Compound & Space group & System & Method & Average Se 3d5/2 binding energy (core-hole method) [eV] & ΔE_B of Se 3d5/2 (max − min over sites) [eV] \\
\hline
Bi7Se11 & No. 166 & element: Se & r²SCAN, with a core hole & 52.96 & 0.94 \\